Calculated properties

| crystal | space group | functional | shear modulus [GPa] | Young's modulus [GPa] |
|---|---|---|---|---|
| Pt₃ZnO₇ | R3̄, No. 148 | r2SCAN | 50 | 130 |
| Ga₂Nd₂SrO₇ | P1, No. 1 | r2SCAN | 78 | 202 |